With optB88-vdW, we obtain for BaPdSi₃ (space group No. 107) a volume of 21 Å³ per atom.

With PET-OMAD-S (machine-learned potential), we obtain for Ga₄N₂AsSb (space group No. 25) a volume of 18 Å³ per atom.